EV93 predicts that SO2 in Aea2 (at 1.5 GPa) has an effective mass of electrons of 2.49 m₀. r2SCAN gives InGa3Al4N8 in P3m1 (+0.75% uniaxial strain along [0001]) an effective mass of electrons of 0.33 m₀. HSE06 predicts that B5SbAs4 in R3m, no. 160 has an effective mass of electrons of 0.29 m₀. r2SCAN+D3(BJ) gives C6H8Cl4Hg2N2 in P-1, no. 2 an effective mass of electrons of 1.86 m₀. HSE06 gives rhombohedral KNbO3 in R3m, no. 160 ((11-20) in-plane biaxial strain of -3%) an effective mass of electrons of 0.47 m₀. PBEsol predicts that LaYO3 in Imma, no. 74 ((100) in-plane biaxial strain of -2%) has an effective mass of electrons of 0.90 m₀. PBEsol predicts that wolframite-type ScTaO4 (uniaxial [010] strain of -2.4%) (remark: doubtful) has an effective mass of electrons of 2.28 m₀. GLLB-SC predicts that HfO2 in Pbcn, no. 60 (uniaxial [001] strain of +0.75%) has an effective mass of electrons of 1.07 m₀. PBEsol predicts that Ca2Ti2SnO8 in C2/m (+1.5% uniaxial strain along [001]) (remark: doubtful) has an effective mass of electrons of 2.03 m₀. r2SCAN predicts that Cs2RbKCd4P4 in C2/m, no. 12 ((010) plane strained biaxially by +2%, remaining dimensions unchanged) has an effective mass of electrons of 0.07 m₀. PBEsol+D3 predicts that Rb2MgCdF6 in Fm-3m, no. 225 ((001) in-plane biaxial strain of +2%) has an effective mass of electrons of 0.50 m₀. BEEF-vdW gives ordered Cd0.6Hg0.4S in Imm2, no. 44 an effective mass of electrons of 0.06 m₀. GFN1-xTB (tight binding) predicts that ZrS3 in Cmcm, no. 63 (uniaxial [001] strain of +0.5%) (remark: doubtful: it relaxed to a cell whose proportions differ from the given one's by over 8%) has an effective mass of electrons of 0.58 m₀. r2SCAN gives Hf2MoWO10 in Pm, no. 6 an effective mass of electrons of 0.98 m₀. PBEsol gives rocksaline MgMoN2 (uniaxial [11-20] strain of +1%) an effective mass of electrons of 0.59 m₀. PBEsol gives beta-Al2TiO5 (uniaxial [001] strain of +2%) an effective mass of electrons of 2.32 m₀. AM05 gives La2SiO5 in C2/c, no. 15 ((001) in-plane biaxial strain of -3%) an effective mass of electrons of 0.84 m₀. MVS gives SiC in P3m1, no. 156 (+2.25% shear deformation between [11-20] and [0001]) an effective mass of electrons of 0.35 m₀. As measured, unstrained SiC (alpha, wurtzite, P63mc) has an electron mass of 0.6 m_e (300 K). r2SCAN predicts that wurtzite BeO in P63mc, no. 186 (uniaxial [1-100] strain of -3.6%, laterally clamped) has an effective mass of electrons of 0.61 m₀. TPSS predicts that Ca3Mg6Sb2NAs3 in P31m, no. 157 has an effective mass of electrons of 0.17 m₀. LDA predicts that SiH4 in I-43m (-1.6% biaxial strain in the (111) plane) (remark: doubtful) has an effective mass of electrons of 0.71 m₀. r2SCAN predicts that In3Ga4AlP8 in Pm (+2.25% shear strain between [100] and [010]) has an effective mass of electrons of 0.15 m₀. HLE17 gives Ga2STe2 in Imm2, no. 44 ((100) in-plane biaxial strain of +1.5%) an effective mass of electrons of 0.26 m₀. r2SCAN+D3(BJ) gives C17H22B10 in P-1, no. 2 (P = 0.5 GPa) (remark: doubtful: the cell isn't fully relaxed) an effective mass of electrons of 4.64 m₀.